SiO2 on Si0.75Ge0.25(001) strained to Si, Si dangling bond (backed by two Si and one Ge, a centre of the Pb family) near the interface, 0.9 Å into the Si0.75Ge0.25 from interface 1, total charge 0, reaction: Si-H + NH3 → Si-NH2 + H2 by r2SCAN (remark: one path at one site in one model; not checked against measurements) -> E_TS − E_IS 1.44 eV, activation energy for the reverse reaction, E_a,r 1.30 eV, reaction energy, ΔE 0.14 eV
In dangling bond (back-bonded to two As and one O) near the Al2O3/In-terminated InAs(001) interface, 0.7 Å into the InAs from interface 2, the lower cation-terminated (001) face of InAs against Al2O3, total charge 0, reaction: In• + NH3 → In-NH2 + H by r2SCAN (remark: one path at one site in one model; the released atom ends up bonded, not free; more than one step, with one saddle converged; a carrier stays in the bands, so the reacting atoms have another charge; not checked against measurements) -> E_TS − E_IS 2.17 eV, activation energy for the reverse reaction, E_a,r 1.01 eV
near-interface dangling-bond defect on a Si atom bonded to three O atoms, in SiO2 on (111) silicon (model 2), 1.2 Å into the amorphous SiO2 from interface 1, total charge 0, reaction: Si• + H2 → Si-H + H by HISS (remark: one path at one site in one model; the same calculation in HSE06 missed its lab check) -> E_TS − E_IS 0.44 eV, activation energy for the reverse reaction, E_a,r 0.24 eV, reaction energy, ΔE 0.21 eV
an O vacancy near the interface of Al2O3 on In-terminated InP(001), 0.1 Å into the amorphous Al2O3 from interface 1, the upper cation-terminated (001) face of InP against Al2O3, total charge 0, reaction: the O vacancy + H2 → 2 H on its cations by r2SCAN (remark: one path at one site in one model; not checked against measurements) -> E_TS − E_IS 0.90 eV
normal Ga–O bond near the Al2O3/Al0.25Ga0.75N interface on the (0001) face, 0.1 Å into the amorphous Al2O3 from interface 1, the Ga face, (0001), of Al0.25Ga0.75N against Al2O3, total charge 0, reaction: Ga-O + H2 → Ga-H + H-O by RPBE (remark: one path at one site in one model; not checked against measurements) -> E_TS − E_IS 1.15 eV, activation energy for the reverse reaction, E_a,r 0.50 eV, reaction energy, ΔE 0.64 eV
Si dangling bond with one back bond each to Ge, O and Si near the SiO2/Si0.5Ge0.5(001) interface (Si0.5Ge0.5 strained to Si), 0.7 Å into the Si0.5Ge0.5 from interface 2, total charge 0, reaction: Si-H → H in one of that atom's back bonds by RPBE (remark: one path at one site in one model; the same calculation in HSE06 missed its lab check) -> E_TS − E_IS 1.70 eV, activation energy for the reverse reaction, E_a,r 0.02 eV, reaction energy, ΔE 1.67 eV
a Si dangling bond (backed by three Si) near the interface of Al2O3 on Si(001), 0.5 Å into the Si from interface 2, the lower (001) face of Si against Al2O3, total charge 0, reaction: Si-H + H2O → Si-OH + H2 by HISS (remark: one path at one site in one model; the reactants have a lower arrangement; not checked against measurements) -> E_TS − E_IS 2.07 eV, reaction energy, ΔE -0.26 eV
O dangling bond with a single Al back neighbor near the interface of an amorphous Al2O3 film on monolayer MoS2, 0.9 Å into the amorphous Al2O3 from interface 2, total charge 0, reaction: O-H + H′2 → O-H′ + HH′ by r²SCAN+rVV10 (remark: one path at one site in one model; not checked against measurements) -> E_TS − E_IS 1.77 eV, activation energy for the reverse reaction, E_a,r 1.77 eV, reaction energy, ΔE 0.00 eV
Si dangling bond back-bonded to two Si and one O near the HfSiO4/Si(001) interface, 0.7 Å into the Si from interface 1, the upper (001) face of Si against HfSiO4, total charge 0, reaction: Si• + HF → Si-F + H by RPBE (remark: one path at one site in one model; the released atom ends up bonded, not free; not checked against measurements) -> E_TS − E_IS 0.80 eV, activation energy for the reverse reaction, E_a,r 1.50 eV, reaction energy, ΔE -0.70 eV
regular N atom near the interface of nitrided SiO2 on the polar faces of 4H-SiC, 1.2 Å into the amorphous SiO2 from interface 1, the Si face, (0001), of 4H-SiC against nitrided SiO2, total charge +1, reaction: H in a bond of the channel → H on the interface's N by r2SCAN (remark: one path at one site in one model; not checked against measurements) -> E_TS − E_IS 0.40 eV, activation energy for the reverse reaction, E_a,r 2.17 eV, reaction energy, ΔE -1.77 eV
regular O atom near the interface of Al2O3 on As-terminated In0.5Ga0.5As(001), 1.0 Å into the amorphous Al2O3 from interface 1, the upper As-terminated (001) face of In0.5Ga0.5As against Al2O3, total charge +1, reaction: H in a bond of the channel → H on the interface's O by r2SCAN (remark: one path at one site in one model; not checked against measurements) -> E_TS − E_IS 0.69 eV, activation energy for the reverse reaction, E_a,r 0.43 eV, reaction energy, ΔE 0.26 eV
vacant O site near the interface of orthorhombic-phase HfO2(100) on amorphous SiO2, 5.0 Å into the amorphous SiO2 from interface 1, total charge 0, reaction: Si-Si + H2 → Si-H + H-Si by HSE06 (remark: one path at one site in one model; may include a change elsewhere in the stack; not checked against measurements) -> E_TS − E_IS 2.11 eV, activation energy for the reverse reaction, E_a,r 2.81 eV, reaction energy, ΔE -0.70 eV
a Ge dangling bond (backed by three Ge) near the interface of HfO2 on Ge(001), 0.7 Å into the Ge from interface 2, the lower (001) face of Ge against HfO2, total charge 0, reaction: Ge-H + H2O → Ge-OH + H2 by HISS (remark: one path at one site in one model; may include a change elsewhere in the stack; not checked against measurements) -> E_TS − E_IS 1.74 eV, activation energy for the reverse reaction, E_a,r 1.74 eV, reaction energy, ΔE -0.01 eV
N3≡Ga• dangling bond near the SiO2/Al0.25Ga0.75N polar-face interfaces, 0.6 Å into the Al0.25Ga0.75N from interface 1, the metal face, (0001), of Al0.25Ga0.75N against SiO2, total charge 0, reaction: among the atoms of Ga• + NH3, a step that breaks N-H and forms Ga-H by LC-ωPBE (remark: one path at one site in one model; a more direct path may be much lower; not checked against measurements) -> E_TS − E_IS 1.47 eV, activation energy for the reverse reaction, E_a,r 0.09 eV
unbroken Si–Si bond near the interface of SiO2 with relaxed Si0.25Ge0.75(001), 0.7 Å into the Si0.25Ge0.75 from interface 2, total charge 0, reaction: Si-Si + NH3 → Si-NH2 + H-Si by r2SCAN (remark: one path at one site in one model; an end point may not be fully relaxed; the path dips below its start; not checked against measurements) -> E_TS − E_IS 1.85 eV, reaction energy, ΔE -0.26 eV
a Ge dangling bond (backed by two Ge and one O) near the interface of GeO2 on Ge(001), 0.9 Å into the Ge from interface 1, total charge -1, reaction: Ge-H → bare Ge + H in a nearby bond by HSE06 (remark: one path at one site in one model; more than one step, with one saddle converged; a carrier stays in the bands, so the reacting atoms have another charge; not checked against measurements) -> E_TS − E_IS 2.00 eV, activation energy for the reverse reaction, E_a,r 0.66 eV
regular Ga-O bond near the interface of SiO2-covered polar GaN faces, 0.0 Å into the GaN from interface 1, the Ga face, (0001), of GaN against SiO2, total charge 0, reaction: among the atoms of Ga-O + HF, a step that breaks Ga-O, Ga-F and O-H and forms Ga-F, Ga-O and O-H by r2SCAN (remark: one path at one site in one model; a more direct path may be much lower; may include a change elsewhere in the stack; not checked against measurements) -> E_TS − E_IS 0.47 eV, activation energy for the reverse reaction, E_a,r 1.13 eV
missing O atom near the interface of amorphous Al2O3 with amorphous SiO2, 6.1 Å into the amorphous SiO2 from interface 1, total charge 0, reaction: among the atoms of Si-Si + H2O, a step that breaks O-H and forms Si-H by HSE06 (remark: one path at one site in one model; a more direct path may be much lower; may include a change elsewhere in the stack; the start is hardly a minimum; the top is that of the reactants' approach, before the bond breaks; the bond breaks after this top; not checked against measurements) -> E_TS − E_IS 0.01 eV